Computed values

| Compound | Symmetry | Method | Result |
|---|---|---|---|
| C$_8$H$_{16}$N$_2$O$_6$S | C2/c | r²SCAN+rVV10 | electron effective mass at 3° from the c axis 8.2 mₑ |
| RbSnAs | P63mc | r²SCAN+rVV10 | m$_e$* in the ab plane 0.12 mₑ; m$_e$* along c 0.15 mₑ |